Calculated properties

| formula | case | functional | remark | result |
|---|---|---|---|---|
| cobalt diffusing through bulk copper | - | RPBE+D4 | the same calculation in r2SCAN missed its lab check | diffusion barrier of the Co_CuV_Cu pair 1.03 eV |
| interfacial diffusion of Co along the N-terminated Cu(111)–TiN(111) coincidence boundary | 4:3 lattice match, 30° rotation, strains of -2.4% and -2.4% in TiN | RPBE | the same calculation in r2SCAN missed its lab check; an idealized interface | migration energy of the substitutional cobalt–copper vacancy complex along [-101] 0.82 eV; migration energy of the substitutional cobalt–copper vacancy complex along [1-21] 0.82 eV |